Computed values

| Crystal | Space group | System | Method | Remark | Result |
|---|---|---|---|---|---|
| gas-phase reaction HfBr3 → HfBr2 + Br | - | - | r²SCAN+rVV10//PBE0-D3(BJ) | not checked against measurements | heat of reaction, ΔH, at 298 K 456.8 kJ/mol |
| diamond-cubic Ge | Fd-3m | interstitial H, at the measured lattice, charge -1 | r2SCAN | - | Ge Bader charge (one atom, 1.7 Å from the defect center) 0.27 e; mean Bader charge per atom for 3 Ge atoms lying 2.6 Å from the defect center 0.04 e; mean Bader charge per atom for 3 Ge atoms lying 2.8 Å from the defect center 0.00 e; mean Bader charge per atom for 3 Ge atoms lying 3.0 Å from the defect center 0.01 e; Ge Bader charge (one atom, 4.4 Å from the defect center) -0.01 e; mean Bader charge per atom for 4 Ge atoms lying 4.6 Å from the defect center 0.00 e |
| Al(CH₃CH(CH₂)CH₃)I(ad) → AlI(ad) + CH₃CH(CH₂)CH₃(ad) (γ-TiAl(110) slab, Al termination) | - | - | harmonic transition-state theory on optB88-vdW//rev-vdW-DF2 | the same calculation in rev-vdW-DF2 missed its lab check on barriers | base-10 logarithm of the forward reaction rate constant in s⁻¹ at 200 °C 7.8; base-10 logarithm of the forward reaction rate constant in s⁻¹ at 300 °C 8.6; base-10 logarithm of the forward reaction rate constant in s⁻¹ at 400 °C 9.2; log10(k_rev/s⁻¹) at 300 °C, per site at unit coverages 11.3 |
| the gas-phase reaction AsMe2(NMe2) → AsMe2 + NMe2 | - | - | a collision-limit estimate on PBE0-D3(BJ) | not checked against measurements | maximum possible log10 k∞ at 200 °C, k∞ in s⁻¹ -5.5; maximum possible log10 k∞ at 300 °C, k∞ in s⁻¹ -1.2; maximum possible log10 k∞ at 400 °C, k∞ in s⁻¹ 1.8 |